First-principles data

AgNi [R-3m], under biaxial strain of +1% in the (11-20) plane by DFT-PBEsol -> total DOS at the Fermi energy 1.042 states/eV per atom, average Fermi velocity 3.292 10⁵ m/s
fcc platinum by DFT (LDA) -> total DOS at the Fermi energy 1.888 states/eV per atom, average Fermi velocity 4.265 10⁵ m/s, modulus of rigidity (Hill average) 67.86 GPa, Hill-averaged Young's modulus 189.5 GPa, elastic stiffness coefficient c11 373.4 GPa, elastic stiffness coefficient c12 268.4 GPa; vs measured: shear modulus 61 GPa (polycrystal, 291 K, pure, cast), Young's modulus 165 GPa (298 K), C11 346.7 GPa (fcc, 298 K), C12 250.7 GPa (single crystal, 300 K)